Relaxed structures from a DFT study of interstitial O near the interface of Al2O3 on GaN(0001)

They can include metastable forms and reference structures, such as a clean host or a free molecule. Learned potentials proposed many of the starting structures, and made any amorphous part.

A periodic cell (Al104Ga150H8N150O159, charge +2, net moment 2 μB), relaxed in HSE06:
571
Lattice="11.037 11.47 0 -11.92 11.47 0 -0.3313 -0.3754 23.6772" pbc="T T T"
N -3.627 5.5 0.038
N 0.797 10.076 0.03
N 0.349 21.565 0.04
N 2.529 4.011 0.067
N -0.532 4.782 0.121
N -4.525 8.565 0.146
N 8.291 13.929 0.116
N 2.068 15.476 0.072
N -1.004 16.269 0.115
N 0.332 1.694 0.197
N 4.768 6.266 0.209
N 6.975 8.54 0.167
N -7.579 9.374 0.179
N 3.911 9.359 0.184
N 6.101 11.643 0.227
N -5.382 11.666 0.239
N -0.089 13.147 0.18
N 4.296 17.742 0.156
N 1.686 7.06 0.254
N -1.438 7.828 0.287
N -2.313 10.883 0.255
N 9.155 10.892 0.285
Ga -4.539 15.112 0.343
O -4.078 16.97 0.348
N 1.23 18.536 0.251
N -1.893 19.291 0.303
Ga -8.934 10.635 0.738
Ga 2.545 10.625 0.735
Ga -6.769 12.966 0.676
Ga 4.716 12.957 0.667
Ga -9.772 13.676 0.702
Ga 1.732 13.66 0.694
Ga -1.415 14.465 0.739
Ga 6.901 15.214 0.671
Ga 3.861 15.947 0.74
Ga -1.014 3.013 0.774
Ga 4.291 4.477 0.767
Ga 1.212 5.244 0.793
Ga -1.912 6.002 0.797
Ga -4.934 6.756 0.762
Ga 3.466 7.585 0.831
Ga 0.335 8.352 0.831
Ga -5.815 9.835 0.823
Ga 5.662 9.845 0.825
Ga -0.504 11.325 0.785
Ga -3.6 12.189 0.811
Ga 0.78 16.716 0.795
Ga 3.037 19.049 0.811
Ga -0.097 19.839 0.833
Ga -0.955 22.818 0.803
Ga 6.496 6.816 0.87
Ga -2.797 9.078 0.87
Ga 8.687 9.102 0.902
Ga 7.856 12.208 0.854
Ga -2.288 17.494 0.879
N -4.179 14.843 2.292
N 2.101 2.212 2.677
N -0.987 2.978 2.723
N 4.214 4.534 2.729
N 1.186 5.284 2.736
N -1.886 6.016 2.746
N -4.962 6.798 2.723
N -8.943 10.627 2.703
N 2.537 10.631 2.702
N -0.519 11.37 2.731
N 10.951 11.382 2.742
N -3.605 12.092 2.749
N -6.744 12.941 2.678
N 4.744 12.93 2.657
N 1.699 13.677 2.664
N -1.34 14.43 2.701
N 6.943 15.209 2.671
N 3.855 15.975 2.704
N 0.77 16.742 2.738
N 2.987 19.044 2.749
N 6.484 6.894 2.793
N 3.418 7.582 2.765
N 0.342 8.335 2.765
N -2.76 9.067 2.794
N 8.72 9.106 2.823
N -5.837 9.874 2.76
N 5.63 9.899 2.759
N 7.844 12.172 2.778
N -2.313 17.503 2.804
N -0.088 19.812 2.766
N -4.89 15.568 3.031
Ga 3.006 12.409 3.342
Ga 5.189 14.703 3.329
Ga 0.338 1.705 3.365
Ga 2.462 3.999 3.377
Ga -0.568 4.757 3.389
Ga -3.656 5.509 3.357
Ga 4.72 6.304 3.404
Ga 1.651 7.055 3.401
Ga -1.427 7.791 3.39
Ga -4.532 8.573 3.402
Ga 6.936 8.671 3.446
Ga -7.612 9.363 3.373
Ga 3.858 9.377 3.381
Ga 0.8 10.108 3.402
Ga -2.275 10.823 3.397
Ga 9.179 10.908 3.409
Ga -5.408 11.665 3.374
Ga 6.06 11.691 3.373
Ga -8.519 12.396 3.35
Ga -0.022 13.144 3.358
Ga -2.967 13.746 3.422
Ga 8.273 13.968 3.372
Ga 2.107 15.456 3.358
Ga -0.969 16.215 3.419
Ga 4.313 17.753 3.355
Ga 1.231 18.521 3.396
Ga -1.84 19.321 3.424
Ga 0.352 21.594 3.406
Ga -6.579 14.668 3.484
Ga -4.065 17.272 3.528
N 0.339 1.701 5.319
N 2.517 3.995 5.331
N -0.55 4.757 5.34
N -3.642 5.525 5.308
N 4.747 6.301 5.344
N 1.654 7.049 5.346
N -1.424 7.812 5.339
N -4.519 8.596 5.343
N -7.617 9.364 5.321
N 3.861 9.367 5.329
N 0.779 10.11 5.344
N -2.298 10.885 5.343
N -5.408 11.665 5.318
N 6.07 11.668 5.319
N -8.506 12.411 5.306
N 2.979 12.412 5.3
N -0.097 13.165 5.313
N -3.182 13.945 5.314
N 8.289 13.95 5.324
N 5.192 14.704 5.289
N 2.09 15.459 5.315
N 4.309 17.767 5.307
N 1.215 18.518 5.34
N 0.337 21.583 5.344
N 6.958 8.616 5.375
N 9.179 10.892 5.351
N -6.333 14.696 5.375
N -0.986 16.225 5.358
N -4.072 17.046 5.408
N -1.86 19.293 5.36
Ga -4.531 15.224 5.944
Ga 3.868 15.977 5.927
Ga -0.093 -0.075 5.998
Ga 2.089 2.207 5.985
Ga -0.982 2.972 5.981
Ga 4.27 4.529 5.987
Ga 1.199 5.273 6.002
Ga -1.883 6.029 5.97
Ga -4.957 6.801 5.952
Ga 6.497 6.843 6.015
Ga -8.05 7.572 5.954
Ga 3.411 7.587 5.972
Ga 0.333 8.328 5.994
Ga -2.741 9.091 5.98
Ga 8.742 9.113 6
Ga -5.849 9.872 5.963
Ga 5.619 9.898 5.981
Ga -8.942 10.629 5.981
Ga 2.536 10.64 5.982
Ga -0.532 11.387 5.999
Ga -3.641 12.14 5.982
Ga 7.841 12.166 5.968
Ga -6.753 12.896 5.993
Ga 4.737 12.932 5.954
Ga 1.663 13.676 5.979
Ga -1.399 14.438 6.003
Ga 6.955 15.217 5.953
Ga 0.788 16.737 5.998
Ga -2.286 17.517 6.022
Ga -0.092 19.803 6.001
N -0.079 -0.091 7.946
N 2.09 2.206 7.939
N -0.969 2.961 7.936
N -4.074 3.746 7.899
N 4.299 4.527 7.907
N -1.881 6.027 7.917
N -4.945 6.819 7.894
N 6.526 6.833 7.934
N -8.057 7.577 7.899
N 3.414 7.587 7.913
N 0.338 8.319 7.944
N -2.722 9.097 7.926
N 8.76 9.1 7.939
N -5.852 9.889 7.909
N 5.623 9.894 7.918
N -8.951 10.63 7.923
N 2.523 10.638 7.926
N -3.636 12.143 7.923
N 7.849 12.15 7.915
N -6.752 12.918 7.92
N 4.725 12.929 7.897
N 1.648 13.674 7.935
N -1.405 14.425 7.946
N -4.514 15.216 7.891
N 3.865 15.985 7.868
N -2.311 17.5 7.949
N -0.098 19.788 7.946
N 1.206 5.269 7.966
N -0.524 11.379 7.951
N 0.772 16.734 7.962
Ga -2.749 2.464 8.543
Ga -6.716 6.302 8.491
Ga 4.752 6.319 8.52
Ga -4.508 8.619 8.52
Ga 6.972 8.638 8.539
Ga -7.62 9.364 8.543
Ga -3.189 13.929 8.541
Ga -6.295 14.709 8.513
Ga 5.187 14.711 8.509
Ga 2.127 15.45 8.546
Ga 0.334 1.676 8.623
Ga 2.553 3.986 8.557
Ga -0.586 4.755 8.585
Ga -3.644 5.532 8.56
Ga 1.665 7.064 8.587
Ga -1.422 7.792 8.588
Ga 3.854 9.379 8.551
Ga -10.695 10.09 8.617
Ga 0.784 10.088 8.621
Ga -2.288 10.881 8.588
Ga 9.19 10.893 8.586
Ga -5.417 11.672 8.581
Ga 6.068 11.687 8.557
Ga -8.51 12.4 8.589
Ga 2.975 12.409 8.591
Ga -0.093 13.138 8.64
Ga -1.013 16.222 8.594
Ga -4.086 17.007 8.567
Ga 1.234 18.531 8.579
Ga -1.855 19.273 8.604
N -6.701 6.316 10.412
N 4.775 6.334 10.431
N -4.497 8.67 10.449
N -6.298 14.727 10.436
N 5.186 14.727 10.434
N -2.741 2.467 10.477
N 2.595 3.982 10.508
N -3.668 5.534 10.52
N -1.415 7.756 10.537
N 6.988 8.681 10.463
N -7.63 9.372 10.479
N 3.85 9.391 10.485
N -2.267 10.889 10.533
N 9.216 10.898 10.528
N -5.447 11.726 10.53
N 6.053 11.729 10.495
N -8.531 12.392 10.534
N 2.953 12.403 10.544
N -3.182 13.932 10.469
N 2.155 15.445 10.502
N -4.114 17.011 10.523
N -1.853 19.234 10.548
N 0.33 1.641 10.608
N -0.607 4.75 10.555
N 1.696 7.033 10.567
N -10.683 10.024 10.576
N 0.799 10.021 10.583
N -0.096 13.105 10.634
N -1.046 16.218 10.559
N 1.254 18.504 10.556
Ga 1.217 5.22 11.011
Ga -4.532 15.195 11.039
Ga 0.784 16.691 10.998
Ga -1.008 2.937 11.146
Ga -4.092 3.723 11.06
Ga 4.372 4.567 11.073
Ga -4.97 6.869 11.066
Ga 6.507 6.885 11.084
Ga -7.99 7.582 11.088
Ga 3.485 7.607 11.092
Ga -2.712 9.108 11.096
Ga 8.773 9.126 11.1
Ga -5.855 9.918 11.072
Ga 5.63 9.941 11.064
Ga -1.446 14.4 11.139
Ga 3.931 16.025 11.073
Ga 2.107 2.212 11.167
Ga -8.945 10.608 11.202
Ga 2.533 10.622 11.219
Ga -3.643 12.151 11.172
Ga 7.84 12.156 11.174
Ga -6.801 13.002 11.179
Ga 4.711 12.988 11.16
Ga 1.68 13.689 11.217
Ga -1.948 6.024 11.272
Ga 0.332 8.237 11.255
Ga -11.991 11.281 11.295
Ga -0.513 11.266 11.309
Ga -2.389 17.5 11.267
Ga -0.102 19.713 11.253
H -3.587 12.134 12.711
H 7.888 12.123 12.714
O 1.096 5.01 12.84
O -4.894 7.369 12.832
O 6.59 7.421 12.842
O 0.679 16.51 12.826
O -7.597 7.477 12.888
O 3.903 7.556 12.887
O -2.408 8.947 12.921
O -6.161 9.965 12.884
O 5.34 10.05 12.874
O -7.227 13.478 12.947
O -4.611 14.821 12.851
O 6.873 14.83 12.881
O 4.307 16.206 12.925
O -7.115 16.288 12.908
O -2.83 20.46 12.927
O 1.822 2.41 12.996
O 4.397 13.332 12.951
O -1.072 3.002 13.087
O -2.439 6.125 13.134
O -0.247 10.685 13.103
O -8.92 10.82 13.08
O 2.551 10.842 13.102
O 1.402 13.947 13.062
O -1.523 14.473 13.067
O -2.887 17.629 13.121
O -0.682 22.205 13.096
O 0.22 7.829 13.152
O -0.199 19.338 13.159
Al -3.339 7.658 13.663
Al 5.155 14.738 13.749
Al -6.309 14.801 13.727
Al -3.766 19.169 13.658
Al 0.547 3.553 13.778
Al -6.185 8.352 13.805
Al 5.306 8.446 13.805
Al 0.063 15.075 13.776
Al -2.746 2.908 13.888
Al 4.072 6.116 13.894
Al 0.853 6.368 13.933
Al 4.172 10.973 13.932
Al -3.198 14.352 13.864
Al 3.586 17.512 13.92
Al 0.415 17.86 13.921
Al -7.331 10.845 13.954
Al -0.909 9.175 14.071
Al -1.335 20.698 14.066
Al 1.134 11.078 14.327
Al -10.339 11.155 14.299
Al -8.983 13.826 14.392
Al 2.36 13.861 14.572
O 2.463 6.195 14.723
O -3.239 12.791 14.749
O -4.523 8.606 14.848
O 8.225 12.815 14.774
O -0.721 16.703 14.786
O 1.989 17.663 14.771
O -0.264 5.258 14.86
Al -2.12 5.735 14.909
O 6.991 8.65 14.851
Al -2.566 17.218 14.885
O -7.237 9.384 14.983
O 4.278 9.48 14.966
O -6.371 11.923 14.967
O 5.108 11.963 15.046
O 3.662 15.033 15.013
O -7.777 15.056 14.952
O -6.39 6.833 15.057
O 5.087 6.905 15.072
O -1.857 7.618 15.101
O -2.944 15.5 15.132
O -2.25 19.109 15.087
O 0.45 0.789 15.21
O -2.509 4.032 15.179
O 0.701 9.552 15.234
O -2.041 10.223 15.208
O 9.475 10.28 15.235
O -8.838 12.192 15.176
O -0.004 12.215 15.189
O 2.616 12.209 15.236
O -5.239 14.422 15.178
O 6.206 14.457 15.239
O 0.288 21.112 15.224
O 1.444 3.122 15.298
Al -1.761 11.939 15.362
Al 9.734 12.012 15.387
O 0.864 14.614 15.381
Al -4.885 12.625 15.558
Al 6.597 12.66 15.611
O -4.381 17.426 15.646
O -3.932 5.954 15.691
Al -3.529 9.632 15.921
Al 7.993 9.659 15.936
Al -4.988 7.314 16.126
Al 6.529 7.349 16.11
Al -4.452 15.686 16.22
Al -4.014 4.234 16.288
Al 2.497 6.527 16.455
O -4.227 11.088 16.534
Al -7.406 12.299 16.462
Al 4.074 12.318 16.518
Al 1.977 17.938 16.522
Al 0.681 2.056 16.613
Al 4.121 9.196 16.649
O 7.273 11.098 16.567
Al 0.174 13.393 16.648
Al -0.574 16.464 16.573
Al -0.098 5.188 16.654
Al -7.422 9.137 16.67
Al -7.634 15.416 16.661
Al 3.915 15.414 16.738
O -1.111 1.567 16.816
O 0.785 6.696 16.798
O 2.684 8.22 16.836
O -8.917 8.203 16.861
Al 0.96 8.9 16.867
O -1.587 12.844 16.858
O -2.159 17.277 16.889
O 0.319 17.871 16.933
Al 0.555 20.613 16.878
O -1.709 5.855 16.995
Al -1.905 7.626 17.007
Al -2.269 19.073 16.987
O -3.542 8.286 17.087
O -3.909 19.755 17.068
O -5.775 12.898 17.168
O 5.728 12.919 17.233
O -6.037 15.973 17.245
O -8.105 13.825 17.253
O 3.374 13.828 17.305
O 3.197 5.202 17.386
O -6.173 8.032 17.354
O 5.382 8.096 17.355
O -0.744 8.881 17.439
O -7.507 10.747 17.444
O 5.483 15.987 17.384
O 2.801 16.669 17.429
O -1.12 20.36 17.422
O 0.168 3.677 17.493
O 4.014 10.765 17.488
O -0.513 14.977 17.513
O -3.414 15.271 17.712
O -2.962 3.844 17.774
Al -1.968 2.454 18.032
Al -4.78 11.83 18.047
Al -2.347 13.919 17.997
Al 6.702 11.813 18.083
O 1.064 12.847 18.138
O -10.385 12.92 18.149
O 1.547 9.78 18.45
O -9.925 9.879 18.474
Al -2.813 16.821 18.566
Al -2.418 5.374 18.712
O -3.441 12.658 18.738
O 8.064 12.63 18.753
Al -8.69 13.769 18.908
O -2.218 18.64 18.943
O -1.801 7.229 19.049
Al 2.836 13.775 18.985
Al -6.077 16.109 19.011
Al -6.422 7.674 19.072
Al 5.091 7.692 19.051
Al -1.214 9.272 19.119
Al -1.616 20.815 19.077
O -5.578 10.8 19.236
Al 1.097 11.389 19.177
Al -10.376 11.469 19.212
Al 5.44 16.107 19.208
O -2.802 10.114 19.346
Al -7.393 10.653 19.342
O 5.933 10.767 19.273
O -0.626 10.989 19.298
O -1.063 22.53 19.277
Al 0.323 3.5 19.358
O 2.16 3.687 19.397
Al 2.941 5.326 19.368
O 4.664 6.013 19.359
O 1.666 6.624 19.449
O -7.746 8.818 19.423
O 8.713 10.107 19.391
Al 4.109 10.644 19.374
Al -0.155 14.916 19.388
O 1.665 15.138 19.362
Al 2.475 16.78 19.373
O 4.194 17.481 19.443
O -0.918 2.234 19.468
O -0.775 4.97 19.459
O 3.764 8.803 19.458
O -1.392 13.655 19.513
O -1.238 16.406 19.455
O -4.43 16.712 19.496
O 1.223 18.115 19.468
Al -2.062 11.932 19.62
O 2.951 12.049 19.605
O -8.526 12.078 19.596
O -7.098 14.779 19.639
Al 1.487 19.919 19.641
O -3.95 5.2 19.715
Al 1.948 8.431 19.65
Al 9.435 11.996 19.691
O 4.345 14.747 19.684
Al -0.211 6.668 19.846
Al -0.646 18.13 19.778
O -4.998 8.102 19.939
Al -4.374 9.688 19.854
Al 7.141 9.658 19.875
O 6.514 8.066 19.963
O 0.118 8.486 20.096
O -0.349 19.978 20.06
O -10.346 11.2 21.138
O 1.144 11.152 21.124
O 0.542 3.635 21.306
O 3.112 5.131 21.31
O -7.508 10.628 21.321
O 3.985 10.615 21.334
O -5.175 13.626 21.337
O 0.062 15.091 21.324
Al -4.308 16.633 21.261
O 2.587 16.599 21.302
O -2.598 12.069 21.353
O 8.885 12.104 21.416
O 6.281 13.561 21.351
O 2.044 8.62 21.474
O -9.456 8.66 21.462
O 2.939 13.745 21.544
O -8.491 13.761 21.542
Al -6.697 14.442 21.466
O 5.354 16.241 21.534
O -1.148 17.802 21.537
O -2.523 3.852 21.587
O -0.701 6.309 21.576
O 7.269 9.716 21.649
O -4.246 9.761 21.626
Al 4.785 14.413 21.553
O -3.014 15.402 21.553
O -6.028 16.278 21.598
Al -3.887 5.128 21.651
O -3.474 6.919 21.731
O -6.663 7.647 21.741
O -1.455 9.244 21.733
Al -8.752 11.933 21.67
Al 2.715 11.912 21.661
Al 2.247 3.648 21.838
O 4.843 7.629 21.766
Al 0.479 9.567 21.754
Al -3.526 13.581 21.77
O -3.911 18.305 21.763
O -1.887 20.715 21.772
Al 0.032 21.067 21.767
Al -0.876 4.51 21.914
Al 6.631 8.046 21.904
Al -4.859 8.072 21.881
Al 7.892 13.608 21.91
Al 1.776 15.106 21.852
Al -1.33 16.021 21.892
Al 4.518 5.894 22.024
Al -7.826 9.008 21.997
Al 3.665 8.995 21.999
Al 4.025 17.366 21.966
Al -1.863 7.516 22.139
Al -2.709 10.46 22.11
Al 8.776 10.474 22.141
Al -2.296 18.985 22.151
H -0.432 12.743 22.839
H -0.023 1.3 22.855
H 1.352 6.721 22.914
H 5.802 11.244 22.885
H -5.695 11.251 22.896
H 0.9 18.189 22.909
N 2.654 11.975 23.645
N -3.439 13.522 23.649
N 4.805 14.338 23.648
N -6.678 14.359 23.625
N -8.827 11.998 23.656
